First-principles data

According to B2GP-PLYP-D3(BJ)//ωB97X-D3(BJ), electron-attachment-induced OH loss from gas-phase AsO$_2$(OH) giving AsO$_2$⁻ (remark: not checked against measurements) has a 0 K thermochemical threshold energy of -0.39 eV.

At the CCSD(T)//ωB97X-D3(BJ) level, the SiH$_2$Cl⁺ + Br + 2e⁻ channel in electron ionization of gaseous SiH$_2$ClBr (remark: not checked against measurements) shows a 0 K thermochemical threshold energy of 11.81 eV.

At the PBE0-D3(BJ)//ωB97X-D3(BJ) level, the gas-phase dissociative ionization e⁻ + MoCpMe(CO) → MoCpMe + CO⁺ + 2 e⁻ (remark: not checked against measurements; a ground state's spin is unsure) shows a 0 K thermochemical threshold energy of 15.73 eV.

According to CCSD(T)//ωB97X-D3(BJ), the gas-phase dissociative electron attachment e⁻ + Zr(NH2) → Zr + NH2⁻ (remark: not checked against measurements; a ground state's spin is unsure; an atom's spin-orbit lowering may be too small) has a 0 K thermochemical threshold energy of 3.31 eV.